Pd8In2Se (P4/mmm), r2SCAN structure by HSE => product ρλ of resistivity and mean free path (constant mean free path, along a) 22.9 ×10⁻¹⁶ Ω m², product ρλ of resistivity and mean free path (constant mean free path, along c) 37.7 ×10⁻¹⁶ Ω m², product ρλ of resistivity and mean free path (constant mean free path, from the conductivity's mean over directions) 26.3 ×10⁻¹⁶ Ω m²
3C-SiC (F-43m) with Te on 3.7% of the C sites (1.8×10²¹ cm⁻³), periodic array of neutral dopants, at the undoped r2SCAN lattice by r²SCAN (remark: not checked against measurements) => mean linear lattice strain if the cell were freed 1.258 %, linear lattice strain per dopant density 7.02 Å³, calculated change in the band gap from the dopants' lattice strain alone 0.024 eV
aqueous cleavage of the Si-N bond of SiH(NH2)2-NHSiH3 (a cluster model of hydrogen-rich nitride or polysilazane) by F⁻, explicit solvation by 3 further H2O, 1 mol dm⁻³ etchant, by an associative mechanism by DLPNO-CCSD(T)/CBS//B3LYP-D4 plus ωB97M-V/SMD solvation (remark: this method missed its lab check; the change with temperature is unreliable; ωB97M-V's Si-N barriers are far below those from measured etch rates) => log10 of the Eyring rate per bond in s⁻¹ (80 °C, 1 mol/L of etchant) 0.3
Pt(111), with a quarter layer of O in fcc hollows (2×2), reaction Ru(dmbd)(CO)3 → C9H9O3Ru* + H* (dissociative adsorption; dmbd = 2,3-dimethylbutadiene), A = 1.07 nm² per surface cell by RPBE//r2SCAN+rVV10 (remark: r2SCAN+rVV10 missed its lab check on barriers; a higher saddle may lie on the way; its electronic state is in doubt) => activation barrier (from the adsorbed state) 1.46 eV, transition-state energy (relative to the separated reactants) 2.36 eV, reverse barrier 0.07 eV, overall barrier (largest rise from any state to a later one) 2.36 eV
AlCl3 on hydroxylated SrO-terminated tetragonal SrTiO3(001) with 3.3 μ2-OH (Sr–OH–Sr) and 3.3 lattice OH per nm², molecular adsorption, coverage 0.83 nm⁻² by HSE06-D3//r2SCAN+rVV10 (remark: not checked against measurements; the real surface's reconstruction is left out; counts from the monomer, though the vapour can be largely dimers; the surface is metastable, as it has a lower form) => adsorption energy (negative if bound) -4.51 eV
amorphous oxide with a metal composition of In:Ga:Zn = 5:1:6, O atom (bonded to 2 In and 2 Zn; to 2 In and 1 Zn without the defect; 3.50 Å from the defect) at an O vacancy holding one H (charge +1; as H on metal; the missing O was bonded to 2 In and 2 Zn; nearest metals Zn at 2.0 Å, In at 2.2 Å, Zn at 2.2 Å, In at 2.3 Å and Ga at 3.7 Å) by HSE06 on r2SCAN geometries (remark: such values missed their lab check; a learned potential made the glass) => quadrupole coupling C_Q of ¹⁷O -3.67 MHz
Sn replacing In, plus added H, near the interface of an amorphous HfO2 layer on amorphous In2O3, 0.3 Å into the a-In2O3 from interface 1 by HSE (remark: one site in one model; not checked against measurements) => binding energy (positive if bound) relative to a free H atom (charge +1 before and after) 1.63 eV
the gas-phase dissociative electron attachment e⁻ + MoOBr → MoO⁻ + Br by PBE0-D3(BJ)//ωB97X-D3(BJ) (remark: not checked against measurements; a ground state's spin is unsure) => thermochemical threshold energy at 0 K 3.14 eV
dissociation of adsorbed Ta(N(CH3)2)4 into adsorbed Ta(N(CH3)2)3 and N(CH3)2 on Al-terminated Al3Ta(110) by r2SCAN+rVV10//rev-vdW-DF2 (remark: the same calculation in rev-vdW-DF2 missed its lab check; the barrier may be too low, as DFT didn't follow the whole path) => activation barrier from the adsorbed reactant 0.66 eV
WF6 adsorption complex on O-terminated TiN(111), with the O overlayer continuing the N sublattice at 1 ML and one third of its atoms bonded to H, molecular adsorption, coverage 1.08 nm⁻² by vdW-DF2 (remark: not checked against measurements; an idealized termination) => adsorption energy (negative if bound) -0.94 eV
AlN(10-10) slab with a single H adsorbed on every top-layer N and a single OH on every top-layer Al, band of the antisymmetric Al-N stretch of NH bonded to three Al (mixed with the skeletal bend at NH bonded to three Al; skeletal bend at Al bonded to three N and O; 9 modes per cell), in-plane cell area of 0.9 nm² by GGA-PBEsol (remark: not checked against measurements; rough, from few k-points) => infrared intensity (per cell, summed over both in-plane directions) 2000 km/mol
isolated neutral Zn–Zn atom pair, lowest-lying state found, classical elastic scattering, repulsive part of the interaction, vs. relative kinetic energy by scalar-relativistic MP2 (remark: not checked against measurements; less sure, as one determinant describes the pair poorly) => momentum-transfer cross section (at 300 eV) 2.29 Å²